| Crystal | Case | Functional | Remark | ⁶⁹Ga isotropic hyperfine coupling [MHz] | ⁶⁹Ga anisotropic hyperfine parameter b (A∥ = a + 2b) [MHz] |
|---|---|---|---|---|---|
| GaN | Na-for-Ga substitution, charge -1, spin 1/2, about Cs symmetry, nucleus: Ga with 4 N at 1.93 to 1.95 Å, 1.95 Å from the atom with the most spin | PBEsol on HSE06 geometries | the isotropic part lacks core polarization | -63.1 | 2.49 |